Calculated properties

According to DFT-PBEsol, the band of the O-H stretch of OH bonded to Ga (one mode per cell) at the reacting site before the step O-H* + O-Si(SiCl3)Cl2* → (O)2Si(SiCl3)Cl* + HCl (earlier: Si2Cl6 binds at O-H and loses Cl as HCl; SiCl3 = trichlorosilyl) on amorphous InGaZnO4 with 6.9 OH per nm² (1.2 nm² cell) (remark: not checked against measurements; one small patch, and a learned potential made the glass; rough, from few k-points) has an IIR per cell (in-plane, x + y) of 26 km/mol.